Calculated properties

r2SCAN gives the 24 In atoms in low-density amorphous InGaZnO4 (5.24 g/cm³) (defect-free, quenched sample 3) (remark: such values missed their lab check, which had only other elements; a learned potential made the glass) a site-averaged absolute value of C_Q for ¹¹⁵In (all In sites) of 226 MHz, a mean absolute value of C_Q (e²qQ/h) for ¹¹⁵In in the 15 InO5 polyhedra of 243 MHz and a mean absolute value of C_Q (e²qQ/h) for ¹¹⁵In in the 7 InO6 polyhedra of 178 MHz.